Task: estimate the r2SCAN+rVV10 result for cubic indium(I) tetrafluoroborate (InBF4) (F-43m).
Answer: formation energy from the elements -2.6 eV/atom